As on Ga's site with added H near the interface of Al2O3 on cation-terminated In0.5Ga0.5As(001), 0.6 Å into In0.5Ga0.5As from interface 1 (cation-terminated top (001) face of In0.5Ga0.5As, in contact with Al2O3)
functional: HSE06 hybrid DFT
remark: one site in one model; shallow levels aren't counted; the passivant doesn't stay bonded at the defect; includes a wider rearrangement of the stack
charge state stable throughout the band gap of In0.5Ga0.5As: 1 e

diamond-cubic Ge (Fd-3m), Fe on Ge's site, at the measured lattice, charge -2, spin 2, about D2d symmetry, nucleus: Fe with 4 Ge at 2.40 Å, part of the defect and with the most spin
functional: DD-PBE0 on HSE06 geometries
integrated spin magnetization in the atom's Voronoi volume: 3.224 electrons

amorphous InGaZnO4 generated with a cooling rate of 3 K/ps, O atom (bonded to 1 In, 1 Ga and 1 Zn; 3.42 Å from the defect) at interstitial H (charge -1; as a hydroxyl; nearest metals Ga at 2.4 Å, Zn at 2.4 Å, In at 2.5 Å, In at 2.8 Å and Ga at 3.3 Å)
functional: r2SCAN meta-GGA
remark: not checked against measurements; a learned potential made the glass; it may ionize in a larger cell; metals trap two of the electrons, and in HSE06 such forms are almost never as stable as charge +1; includes a lasting rearrangement of the glass; without the cell's charged background, about 0.2 eV higher per unit of positive charge; with the core hole its sign may differ
initial-state O 1s core-level shift (CLS) from the mean O binding energy in the defect-free film: 0.47 eV
initial-state chemical shift of the O 1s XPS binding energy from the same atom's defect-free value: -0.05 eV

gaseous AlCl2(NMe2), name: dichloro(dimethylamido)aluminium
functional: G0W0@ωB97X-D3(BJ)//ωB97X-D3(BJ)
binding energy of occupied level 1, counted from the highest, with levels of like energy grouped: 9.2 eV

monoclinic HfO2 (P21/c), Sc on Hf's site next to Ta on Hf's site, charge -1, spin 1/2, about C1 symmetry, nucleus: Hf with 7 O at 2.01 to 2.27 Å, 4.01 Å from the atom with the most spin
functional: HSE06 hybrid DFT
remark: hardly checked against measurements for such a metal; the isotropic part lacks core polarization
¹⁷⁷Hf A-tensor eigenvalue of smallest magnitude: 4.76 MHz
intermediate-magnitude principal value of the ¹⁷⁷Hf hyperfine tensor: 4.90 MHz
largest-magnitude principal value of the ¹⁷⁷Hf hyperfine tensor: 5.81 MHz

(100) LiF surface, ligand transfer F* + BCl3 → Cl* + BFCl2, which hands Cl to a top Li atom (originally bonded to 5 F), in-plane supercell area: 1.18 nm2
functional: r2SCAN+rVV10
remark: not checked against measurements
ΔE of the deepest bound state found vs. the separated reactants: -1.19 eV
energy of the separated products relative to the most strongly bound state found: 0.88 eV

hydroxylated monoclinic ZrO2(-111), with 4.5 bridging OH per nm², N atom (in C6H17HfN2O; bonded to 2 C and Hf) of the adsorbed product of the step O-Hf(NEtMe)3* + H2O → O-Hf(NEtMe)2(OH)* + HNEtMe (earlier: Hf(NEtMe)4 binds at O-H and loses NEtMe as HNEtMe), coverage 0.75 per nm²
functional: r2SCAN+rVV10
remark: the product may have lower forms
shortest N–C bond length: 1.45 Å
max. N-C bond distance: 1.46 Å
d(N–Hf): 2.06 Å
height relative to the topmost heavy atom of the surface before adsorption: 3.1 Å

amorphous In-Ga-Zn-O (In:Ga:Zn = 1:1:4), O atom (bonded to 1 Ga and 2 Zn; 3.04 Å from the defect) at an O vacancy (charge +2; the missing O was bonded to 1 In and 2 Zn; nearest metals Zn at 1.9 Å, Zn at 2.2 Å, Zn at 2.6 Å, In at 3.0 Å and In at 3.4 Å)
functional: r2SCAN meta-GGA
remark: not checked against measurements; a learned potential made the glass; without the cell's charged background, about 0.2 eV higher per unit of positive charge; with the core hole its sign may differ
initial-state O 1s core-level shift (CLS) from the mean O binding energy in the defect-free film: -0.62 eV
initial-state chemical shift of the O 1s XPS binding energy from the same atom's defect-free value: -0.14 eV

cubic yttrium(III) oxide (#206), defect pair of an aluminum atom occupying an yttrium lattice site and a silicon atom occupying an yttrium lattice site, charge 0, spin 1/2, on the Y site with 6 O at a mean 2.28 Å and the Y site with 6 O at a mean 2.28 Å, about C1 symmetry, nucleus: O with 4 Y at 2.22 to 2.30 Å, 4.18 Å from the atom with the most spin
functional: HSE06 hybrid DFT
remark: this charge is never the stable one
isotropic hyperfine parameter a for ¹⁷O: -14.5 MHz
anisotropic part b of the ¹⁷O hyperfine interaction (A∥ = a_iso + 2b): -2.63 MHz
integrated spin magnetization in the atom's Voronoi volume: 0.060 electrons
s-projected spin magnetization within the atom's PAW sphere: 0.002 electrons
PAW-sphere p spin population of the atom: 0.010 electrons

a-InGaO (In:Ga = 1:5), In atom (bonded to 6 O; 3.77 Å from the defect) at an O vacancy holding one H (charge -1; as H on metal; the missing O was bonded to 1 In and 2 Ga; nearest metals In at 1.8 Å, Ga at 2.0 Å, Ga at 2.2 Å, Ga at 3.3 Å and Ga at 3.5 Å)
functional: HSE06 on r2SCAN geometries
remark: such values missed their lab check, which had only other elements; a learned potential made the glass; metals trap two of the electrons, and in HSE06 such forms are almost never as stable as charge +1
quadrupole coupling constant C_Q of ¹¹⁵In: -191 MHz

hydroxylated α-cristobalite SiO2(101) with 4.9 single silanols per nm², reaction O-Hf(C5H5)2Me* + H2O → O-Hf(C5H5)2(OH)* + CH4 (co-reactant's ligand exchange; following O-H* + HfCp2Me2 → O-Hf(C5H5)2Me* + CH4; the grafted Hf is bonded to one O of the surface), 1.63 nm² simulation cell
functional: transition-state theory on RPBE//r2SCAN+rVV10
remark: r2SCAN+rVV10 missed its lab check on barriers; the saddle may be that of another motion
log₁₀ of the first-order rate constant for reaction from the adsorbed state, in s⁻¹, at 300 °C: 3.5
log₁₀ of the first-order rate constant for reaction from the adsorbed state, in s⁻¹, at 400 °C: 4.9

bare (0001)-oriented ruthenium surface, O atom (in CO; bonded to C) of the adsorbed product of the step W(CO)6 → W(CO)5* + CO*, adsorbed at an areal density of 0.99/nm²
functional: r2SCAN on r2SCAN+rVV10 geometries
remark: the product may have lower forms
Bader charge on O in the ground state: -1.14 e
Bader charge of O with the core hole (hole charge included): -0.72 e
gain in QTAIM electron population of the adsorbate due to the core hole (exaggerates the charge transfer): 1.01

InGaZnO4 (space group R3m) doped with 1.4×10²¹ cm⁻³ Tl on 11.1% of the Zn sites, ordered uncharged dopants in a crystal with separate gallium and zinc layers, r2SCAN-optimized lattice of the undoped material, spin-orbit effects ignored
functional: HSE06 on r2SCAN geometries
remark: this method missed its lab check
calculated bandgap shift of the undoped host with the same number of added electrons and a uniform compensating background: -0.130 eV
optical band gap widening (undoped host, same electron concentration, jellium background): 1.257 eV
optical mass of the pristine host at the same free-electron density with compensating jellium: 0.443 mₑ
unscreened ωp of the jellium-compensated pristine host at equal electron concentration: 2.06 eV

dissociation of adsorbed MoOCl3 into adsorbed MoOCl2 and Cl on CO-precovered Mo(110) (10.7 CO per nm²), periodic surface cell of 1.12 square nanometres
functional: rev-vdW-DF2
remark: the saddle has no imaginary mode on a rigid slab
r(Mo···Cl) of the scissile bond in the transition structure: 3.21 Å
net Bader charge on the adsorbate in the activated complex: -0.81 e
zero-point energy correction to the forward activation energy: 0.00 eV

oxidation of the Si-Si bond in the silicon cluster model SiH2F-SiH3 by aqueous H2O2/NH3, 3 additional explicit water molecules, 1 M preassociated etchant, stepwise oxidation
functional: r2SCAN-D4/SMD//B3LYP-D4
remark: this method missed its lab check
Δ‡G at 25 °C (greatest increase from the reactants or any preceding local minimum): 19.0 kJ mol⁻¹
per-bond log10 TST rate (rate in s⁻¹) for 1 M preassociated etchant at T = 25 °C: 9.5

cyclo[C(CHCH2)CHCHCHCH]_ad + O_ad → cyclo[C(CHCH)CHCHCHCH]_ad + OH_ad on the (100) surface of Rh
functional: r2SCAN+rVV10//rev-vdW-DF2
remark: not checked against measurements
reaction energy with each species adsorbed separately: -0.03 eV

Ti substituting for Al at the Σ9 (221)[1-10] symmetric tilt grain boundary in CsCl-type NiAl, 1.35 solute atoms per nm²
functional: r2SCAN meta-GGA
remark: not checked against measurements; a lower structure may exist
segregation energy at the most favourable site relative to the corresponding bulk NiAl site, negative if bound: -0.53 eV

amorphous In-Ga-Zn-O (In:Ga:Zn = 3:2:1), O atom (bonded to 2 In and 2 Ga; 3.76 Å from the defect) at interstitial H (charge +1; as a hydroxyl; nearest metals In at 2.5 Å, Zn at 2.5 Å, Zn at 2.8 Å, In at 2.9 Å and In at 3.0 Å)
functional: r2SCAN meta-GGA
remark: such values missed their lab check; a learned potential made the glass
nuclear quadrupole coupling constant C_Q of ¹⁷O: 2.80 MHz
asymmetry parameter η of the electric field gradient tensor: 0.87

H-terminated 4H-SiC(000-1) (one H per top C atom) after adsorption of 3.1 HCl per nm², in-plane supercell area: 0.98 nm2
functional: HSE06//r2SCAN+rVV10
remark: a rebuilt layer, which a real surface needn't reach; on the hexagonally stacked one of this polytype's two terraces; r2SCAN+rVV10 missed its lab check on level shifts
E_VBM − E_vac for the upper half of the slab: -5.38 eV
conduction band edge of the slab's upper half on the absolute (vacuum) scale: -1.89 eV

a single Cr adatom on Ir(100)
functional: r2SCAN+rVV10
remark: functionals disagree on its spin
shortest interatomic distance to Ir at the equilibrium adsorption site (lowest in energy): 2.58 Å
adatom height at the lowest-energy site, relative to the outermost atom of the clean surface: 1.75 Å
q_Bader at the most stable adsorption site: 0.89 e
absolute Hirshfeld spin moment of the adatom at its most stable site: 3.65 Bohr magnetons

monolayer GaSe-type InTe on a polar monolayer of α-In2Se3-type Ga2Se3, √3×√3 on 2×2 cells, rotated by 30°, the polar layer strained to fit, as the polar layer's dipole switches from away from GaSe-type InTe to toward it
functional: HSE06 on r2SCAN+rVV10 geometries
remark: not checked against measurements
change in the valence band offset (GaSe-type InTe's edge minus the polar layer's): -1.289 eV
change in the conduction band offset (GaSe-type InTe's edge minus the polar layer's): -1.294 eV
change in the mean electrostatic potential at GaSe-type InTe's atoms relative to the polar layer's: 1.295 V

aqueous [Ta(C2H4O2)(OH)4]⁻, distorted octahedral, singlet, ligand bound by 2 alcohol O; ligand, in any protonation state: ethylene glycol
functional: B3LYP-D4/C-PCM with no outer waters
Ta–ligand alcohol O bond length: 2.006 Å
minimum tantalum–oxygen bond length to an OH ligand: 1.990 Å
longest Ta–OH bond: 2.020 Å

O interstitial adjacent to the Ga-terminated GaAs(001)/Al2O3 interface, 8.1 Å into the GaAs from interface 2, the lower cation-terminated (001) face of GaAs against Al2O3, bonded to 1 As + 1 Ga at charge 0, bonded to 4 Ga at charge -2
functional: HSE06 hybrid DFT
remark: one site in one model
spin-only total magnetic moment of the supercell, charge state 0: 0.00 Bohr magnetons
minimum bond length at the O atom (O–As bond), charge state 0: 1.742 Å
IAO partial charge on O (charge state 0): -0.82 e

amorphous In-Ga-Zn-O (In:Ga:Zn = 1:3:6), Zn atom (neighbours O at 1.90, 1.90 and 2.00 Å; H at 1.63 Å; nearest metal Zn at 2.82 Å; 1.63 Å from the defect) at interstitial H (charge -1; as H on metal; nearest metals Zn at 1.6 Å, Zn at 1.7 Å, Zn at 2.8 Å, Zn at 2.8 Å and Ga at 2.9 Å)
functional: HSE06 ΔSCF on r2SCAN geometries
remark: not checked against measurements; a learned potential made the glass; usually not the lowest form at this charge; includes a lasting rearrangement of the glass; without the cell's charged background, about 0.2 eV higher per unit of positive charge
Zn 2p chemical shift in binding energy, referenced to the average of all Zn sites in the defect-free film: -0.33 eV